formula & symmetry & system & method & substitution energy E$_{sub}$ [eV] \\
\hline
TiTaCr4 & F-43m & Sc substituting for Ti, 1 in 4 & TM & 0.76 \\